First-principles data

crystal & symmetry & system & theory & remark & result & expt. \\
\hline
CuAuSn & - & film with its surfaces parallel to the (001) planes, roughly 13 Å in thickness, outermost Sn sites occupied by Pb & PW91 & - & D(E) averaged from about 0.2 eV below to about 0.2 eV above E$_F$ 0.402 states/eV per atom & - \\
BaZrO$_3$ & No. 140 & (100) slab, 11.9 Å thin film & PBE0@PBE & - & ionisation energy 7.44 eV & - \\
InGaZnO$_4$ & No. 160 & neutral antisite indium on the gallium sublattice, 28-atom simulation cell, with respect to the elemental phases & PBE+D3(BJ) & doubtful: it includes the strain energy of another functional's geometry & formation energy 1.74 eV & - \\
LaPd2Sb2 & P4/nmm & (100) surface, 4.6 Å film & AM05 & - & D(E) averaged from about 0.2 eV below to about 0.2 eV above E$_F$ 0.590 states/eV per atom & - \\
LaRhO$_3$ & No. 62 & (001) slab, 10.9 Å thin film & DFT (r2SCAN) & - & computed minimum direct band gap 0.641 eV & bulk LaRhO3 (Pnma): band gap = 1.35 eV \\
YScAlN$_3$ & No. 156 & neutral nitrogen vacancy defect (next to 3 Al and 3 Y), simulation box of 24 atoms & DFT (r2SCAN) & doubtful & computed largest E$_g$ near the Fermi energy 0.585 eV & - \\
ZnSnO$_3$ & No. 155 & - & DFT (r2SCAN) & - & a-axis length 5.274 Å; unit-cell edge length c 14.24 Å & - \\
L21 TiAlRu$_2$ & - & neutral aluminum vacancy defect, 32-atom simulation cell, with respect to the elemental phases & PET-MAD-S 1.6 (machine-learned potential) & - & formation energy 5.21 eV & - \\
Ta5NbN6 & P-62m & (10-10) surface, 4.5 Å film & DFT-PBEsol & - & work function φ 4.60 eV & - \\
SnPbSi4C5Ge & Cm & - & RPBE & - & D(E) averaged from about 0.4 eV below to about 0.4 eV above E$_F$ 0.131 states/eV per atom & - \\
TiO$_2$ & No. 62 & (001) slab, 18.0 Å thin film & DFT (r2SCAN) & - & E$_{vac}$ − E$_{CBM}$ 3.86 eV & TiO2 (phase not stated): electron affinity = 4.1 eV (from conduction band minimum versus vacuum) \\
modified spinel Mg$_2$SiO$_4$ & - & - & rSCAN & - & computed largest E$_g$ near the Fermi energy 5.404 eV; computed energy gap between occupied and unoccupied states 5.404 eV & Mg2SiO4 (forsterite, Pnma): band gap = 8.7 eV (300 K, normal-incidence specular reflectance) \\
L12 PtNi$_3$ & No. 221 & palladium at the platinum position, 1 of 8 replaced & DFT-PBE & - & D(E) averaged from about 0.4 eV below to about 0.4 eV above E$_F$ 1.531 states/eV per atom; spin polarization ratio near the Fermi energy -55.04 %; net spin magnetization integrated over the cell 18.94 μ_B; highest spin magnetic moment among all atomic sites 0.701 μ_B & - \\
Sr$_3$CdFe$_2$O$_6$ & No. 12 & - & DFT-PBE & - & mean interatomic distance between strontium and its 8 nearest neighbouring atoms 2.688 Å & - \\
FeCoPt$_2$ & No. 65 & - & DFT-PBEsol & - & a-axis length 5.354 Å; length of lattice vector b 29.49 Å; unit-cell edge length c 2.678 Å & - \\
CaSO$_4$ & No. 216 & (110) slab, 9.0 Å thin film & PBE0@PBE & - & computed minimum direct band gap 6.558 eV & - \\